DFT results

1. Hg3Zn3Se2Te4 (Cm, monoclinic): DFT (r2SCAN) lattice constant a 16.16 Å, lattice constant b 4.363 Å, lattice constant c 10.54 Å
2. WNi3 (I4/mmm): DFT (r2SCAN) lattice constant a 3.549 Å, lattice constant c 7.361 Å
3. Ti2AlC MAX phase (P63/mmc, hexagonal): DFT (r2SCAN) lattice constant a 3.056 Å, lattice constant c 13.73 Å, density 4.029 g/cm³, mean distance to the nearest neighbour 2.300 Å, mean distance from C to its 6 nearest neighbours 2.105 Å [expt.: a = 3.04 Å (Cr2AlC type), density = 4.11 g/cm³]
4. Ti2PtPdGe2 (Pm): DFT (r2SCAN) lattice constant a 7.266 Å, lattice constant b 4.195 Å, lattice constant c 13.91 Å
5. tetragonal rutile stannic oxide, Rh atom occupying a Sn lattice site (Rh_Sn), site fraction 1/16: hybrid DFT (HSE06) lattice constant a 4.737 Å, lattice constant c 3.185 Å, mean distance from the doped site to its 6 nearest neighbours 1.991 Å, change in volume per atom -0.875 %
6. Th2S3-type titanium sesquioxide, Hf atom occupying a Ti lattice site (Hf_Ti) (site 2 of 2), site fraction 1/16: DFT (r2SCAN) lattice constant a 7.857 Å, lattice constant b 2.852 Å, lattice constant c 8.146 Å, mean distance from the doped site to its 7 nearest neighbours 2.133 Å, change in volume per atom 1.415 %
7. Rb3Li2I5 (Immm, orthorhombic), Se atom occupying an I lattice site (Se_I) (4-fold site), site fraction 1/25: hybrid DFT (HSE06) lattice constant a 4.588 Å, lattice constant b 6.302 Å, lattice constant c 27.10 Å, mean distance from the doped site to its 4 nearest neighbours 2.667 Å, change in volume per atom -0.187 %
8. In9Sn2Bi (P4/mmm): DFT (PBEsol) lattice constant a 4.840 Å, lattice constant c 13.48 Å